We ran r2SCAN on CsSbAsF₇ in No. 1 and found that its total magnetic moment per atom is 0.00 Bohr magnetons per atom.